C [Fd-3m], Al on C's site next to O on C's site, charge 0, spin 1/2, about Cs symmetry, nucleus: O with 2 C at 1.45 Å and 1 Al at 1.71 Å, part of the defect, 2.09 Å from the atom with the most spin | HSE06 | local p-channel spin population (PAW-sphere projection): 0.056 electrons
pristine W(110), O atom (bonded to C, and to 2 W of the surface) of intact adsorbed CF3COOH, adsorbate coverage of 0.88 per nm² | r2SCAN ΔSCF on r2SCAN+rVV10 geometries (remark: not checked against measurements) | O 1s binding energy shift relative to O bonded to C in gas-phase CF3COOH (work function of the adsorbate-free surface added): -2.83 eV | O 1s BE shift, initial-state part (adsorbate-free surface WF added, reference: O bonded to C in gas-phase CF3COOH): 1.25 eV | electronic relaxation part of the work-function-corrected oxygen 1s XPS shift vs. O attached to C in CF3COOH vapour (Φ of the adsorbate-free surface added): -4.08 eV
amorphous Ga-Zn oxide (Ga:Zn = 2:1), Zn atom (neighbours O at 1.88, 1.90 and 1.92 Å; nearest metal Ga at 2.69 Å; 3.62 Å from the defect) at an O vacancy holding one H (charge 0; as H on metal; the missing O was bonded to 3 Ga; nearest metals Ga at 2.2 Å, Ga at 2.3 Å, Ga at 2.4 Å, Ga at 2.7 Å and Zn at 3.0 Å) | LAK on r2SCAN geometries (remark: a learned potential made the glass; this form is never the stable one in HSE06) | atomic s spin population ρs in the PAW sphere: 0.006 electrons | l = 1 projected spin population in the atom's PAW augmentation sphere: 0.023 electrons | on-site d spin population (PAW sphere): 0.018 electrons
metal-insulator-metal stack (amorphous SiO2, Mo(110) electrodes, O excess of 1.8 atoms/nm²), O atom (bonded to 2 Mo at 1.97 to 2.08 Å and 1 La at 2.21 Å; bonded to the added La; 1.3 Å outside the electrode's outer plane) at La on Mo's site (1.6 Å into the amorphous SiO2 from the electrode's outer plane) in a stack | LAK ΔSCF on r2SCAN geometries (remark: atoms' shifts narrowly missed their lab check; one small model of the interface; the stack has a lower, rebuilt form; includes a wider rearrangement of the stack; atoms move off their sites; the shift's zero is unsure by a few tenths of an eV) | O 1s XPS peak shift toward higher binding energy relative to the mean line of defect-free a-SiO2 at 3–5.5 Å from the metal: -2.51 eV
the gas-phase dissociative ionization e⁻ + PH(NEtMe)2 → PH(NEtMe) + NEtMe⁺ (rearranged) + 2 e⁻ | ωB97M-V//ωB97X-D3(BJ) (remark: not checked against measurements) | thermochemical threshold Eth(0 K): 8.05 eV
bilayer with ZrS2 below and PtSSe above, AbC AcB stacking, PtSSe layered Se-Pt-S from the bottom, stacking listed bottom to top, anions in uppercase, layers strained to a common in-plane lattice constant | HSE06-D3(BJ) on r2SCAN+rVV10 geometries (remark: not checked against measurements) | potential step ΔV (upper minus lower vacuum): -762.7 mV
Rh(CH2CHCH2)(CO)2* → Rh(CO)2* + CH2CHCH2* on CO-precovered Rh(211) (7.5 CO/nm²), simulation cell of 1.07 nm² in the surface plane | harmonic transition-state theory on r2SCAN+rVV10//rev-vdW-DF2 (remark: the same calculation in rev-vdW-DF2 missed its lab check on clean surfaces' barriers; the layer rearranges into a higher form than its reference, and a lower one may exist; the slab's lower magnetic state isn't used; may be too fast, as any rise to the separated fragments isn't counted) | log10 of the forward rate constant in s⁻¹ at 200 °C: 4.8 | log10 of the forward rate constant in s⁻¹ at 300 °C: 6.3 | log10 of the forward rate constant in s⁻¹ at 400 °C: 7.3 | common logarithm of the reaction probability per surface collision from the gas phase at 300 °C, layer blocking not included: 0.0
the aqueous cleavage of the Si-N bond of Si(NH2)2F-NHSiH3 (a cluster model of silicon nitride) by water (helped by H3PO4), 3 further explicit waters, etchant at 1 mol/L, associative path | PBE0-D3(BJ)/SMD//B3LYP-D4 (remark: this method missed its lab check; probably overstates the barrier, as another protonated group would leave first; another of the molecules may react from a side branch more easily; ωB97M-V's Si-N barriers are far below those from measured etch rates) | overall free-energy barrier ΔG‡ (25 °C, largest climb from the reactants or any earlier minimum): 65.3 kJ mol⁻¹ | log10(k_Eyring/s⁻¹) per bond at 25 °C with 1 mol/L etchant: 1.4
clean Al(110) surface after addition of 6.7 F/nm², recoil ejection of F from the surface, outermost F atom with 1 F-Al bond to the surface, recoil along the outward surface normal, 0.90 nm² cell, 0 K | PBEsol on r2SCAN geometries (remark: the same calculation in r2SCAN missed its lab check on differences between elements' cohesive energies) | unrelaxed binding energy of F (cost of removal as a neutral atom, all atoms fixed): 7.41 eV
the aqueous cleavage of the Y-O bond of YCl2(H2O)-OY(OH)2(H2O) (a cluster model of Y2O3) by HCl, 3 further explicit waters, etchant at 1 mol/L, its parts already together, an alternative to the lowest path found, a path on which the metal first binds the new group | ωB97M-V/SMD//B3LYP-D4 (remark: this method missed its lab check; the metal has fewer neighbors than in many solids, so may react far more easily than its film; the metal may hold too few waters; ωB97M-V's barriers on metals are below measured ones; forms with a further bridge, which can be much lower, were left out) | overall free-energy barrier ΔG‡ (25 °C, largest climb from the reactants or any earlier minimum): 63.0 kJ mol⁻¹
substitutional N on an O site near the amorphous Al2O3/amorphous InGaZnO4 interface, z = 2.6 Å into a-Al2O3 (z = 0 at interface 2), bonding neighbors: 2 Al | HISS (remark: one site in one model; a metastable level in HSE06; not converged with the cell's size; its depth differs with its charge; the same calculation in HSE06 missed its lab check) | thermodynamic transition level ε(+3/+2) relative to the valence band maximum of amorphous InGaZnO4: 1.02 eV | thermodynamic transition level ε(+2/+1) relative to the valence band maximum of amorphous InGaZnO4: 1.88 eV
OH⁻-induced splitting of SiF3-OSiH3 (SiO2 model cluster) at its Si–O bond under aqueous conditions, no extra explicit H2O, [etchant] = 1 M, associative mechanism | r2SCAN-D4/SMD//B3LYP-D4 (remark: this method missed its lab check; with so few waters the barrier may be far off) | overall free-energy barrier ΔG‡ (25 °C, largest climb from the reactants or any earlier minimum): 85.0 kJ mol⁻¹ | log10(k_Eyring/s⁻¹) per bond at 25 °C with 1 mol/L etchant: -2.1
HfZrO4 [Pc], Al on Hf's site, net spin 1 μB at charge 0 and 0 μB at charge -1 | HSE06 (remark: the same atoms are lower as another defect) | (0/1−) charge transition level above the VBM: 1.05 eV | (0/1−) charge transition level below the CBM: 4.56 eV
amorphous oxide with a metal composition of In:Ga:Zn = 5:1:3, In atom (with a share of the trapped electrons; neighbours O at 2.07, 2.17, 2.21 and 2.23 Å; nearest metal Zn at 3.04 Å; 1.83 Å from the defect) at an O vacancy with one H 3.8 Å away (charge -1; as H on metal; the missing O was bonded to 1 Ga and 2 Zn; the metals nearest to the vacant site are In at 1.6 Å, In at 1.8 Å, Zn at 1.9 Å, Zn at 3.5 Å and In at 3.6 Å) | LAK on r2SCAN geometries (remark: such values missed their lab check, which had only other elements; a learned potential made the glass; it may ionize in a larger cell; metals trap two of the electrons, and in HSE06 such forms are almost never as stable as charge +1) | ¹¹⁵In NMR quadrupolar coupling parameter C_Q: -287 MHz | EFG asymmetry parameter η: 0.47
gaseous Mo(NCMe)2⁻, quartet, anion of: bis(acetonitrile)molybdenum | PBE0-D3(BJ)//ωB97X-D3(BJ) | electronic energy difference E(doublet) − E(quartet): 0.28 eV
fragmentation of surface-bound MoP(PF3)2 into surface-bound MoP(PF3) and PF3 on the (001) face of beta-Mo2N terminated by molybdenum and nitrogen | optB88-vdW//rev-vdW-DF2 (remark: this method puts whole depositions too far uphill) | ΔrE for separately adsorbed species: -0.03 eV
iodine-doped ZnSe (F-43m) with a dopant concentration of 6.9×10²⁰ atoms/cm³ (3.12% of the selenium replaced), periodically doped with neutral impurities, r2SCAN cell parameters from before doping, excluding SOC | LAK on r2SCAN geometries (remark: the same calculation in HSE06 missed its lab check; the sampled k-points may miss some valleys) | Fermi level with the valence band maximum set to zero: 3.408 eV | absorption-edge blueshift: 1.209 eV | conduction-electron optical mass m_opt: 0.403 m_e | plasma energy Ep without background dielectric screening: 1.53 eV
β-gallium oxide [#12], C–H defect pair (C_O–H_i), O site with Ga coordination number 3 and average bond distance 1.91 Å, supercell moment 1 μB for charge +2, 0 μB for charge +1, metastable atomic arrangement for charge +1 | r²SCAN (remark: it has rearranged away from the named sites; one charge is never the lowest (negative U); such barriers missed their lab check, and real ones can be far lower) | Marcus barrier height for electron trapping at the defect with charge +2: 0.02 eV
tetragonal HfAl3 [#139], TiAl3-type (D0_22), 0.2 at.% Al-rich | RPBE + transition-state theory with r2SCAN vibrations (remark: the same calculation in r2SCAN missed its lab check on diffusion in compounds; a lower path may exist) | local Arrhenius slope −kB ∂ln D/∂(1/T) at 300 °C for net-transport, non-tracer D of Hf within the basal plane: 2.95 eV | log10 D of Hf (D in cm²/s, net transport, not tracer) at 100 °C, perpendicular to the c axis: -42.6 | log10 D of Hf (D in cm²/s, net transport, not tracer) at 300 °C, perpendicular to the c axis: -28.9 | log10 D of Hf (D in cm²/s, net transport, not tracer) at 400 °C, perpendicular to the c axis: -25.0
cubic NiSi2 (nickel disilicide) [#225], interstitial N (N_i), most stable position, N coordination: 2 Si + 1 Ni, N precursor: NH3, by-product: H2 | PBEsol on rescaled r2SCAN geometries (remark: not checked against measurements) | E_sol (no ZPE): 2.63 eV | E_sol incl. r2SCAN ZPE: 2.24 eV
amorphous oxide with a metal composition of In:Ga:Zn = 2:1:3, O atom (bonded to 3 In and 1 Zn; 2.79 Å from the defect) at an O vacancy holding one H (charge +1; as H on metal; the missing O was bonded to 2 In and 2 Zn; nearest metals Zn at 2.0 Å, In at 2.3 Å, In at 2.3 Å, Zn at 3.0 Å and Zn at 3.1 Å) | HSE06 on r2SCAN geometries (remark: such values missed their lab check; a learned potential made the glass) | C_Q(¹⁷O): 2.16 MHz
Al-terminated NiAl(100) surface with one Al atom at 2.9 Å depth replaced by Cu | rev-vdW-DF2 (remark: this method missed its lab check on pure metals; the clean slab may be magnetic) | Cu_Al defect formation energy with chemical potentials from solid Cu and solid Al: 0.86 eV
β-ZrF4(100) with one additional formula unit of ZrF4, ligand transfer F* + HBr → Br* + HF, which hands Br to the added Zr atom (originally bonded to 6 F), lateral cell area of 1.54 nm² | r2SCAN+rVV10 (remark: not checked against measurements) | ΔE_min of the bound states found relative to the separated reactants: -0.64 eV | E(separated products) − E(most strongly bound state found): 0.91 eV
interstitial H near the Al2O3/In0.5Ga0.5As(110) interface, 0.2 Å into the amorphous Al2O3 from interface 2, the lower (110) face of In0.5Ga0.5As against Al2O3, bonded to 1 As at charge +1, bonded to 1 Al + 1 Ga at charge -1 | HSE06 (remark: one site in one model; one charge is only metastable; the H stays a proton, with its electrons on the stack's own atoms; this method missed its lab check; includes rebonding) | defect level above the In0.5Ga0.5As VBM for a change of charge from 0 to +1 with atoms frozen in the initial-state geometry: 0.06 eV | relaxation energy after the vertical transition from charge 0 to +1: 1.08 eV | configuration-coordinate difference ΔQ between the +1 and 0 charge states: 15.2 amu^½ Å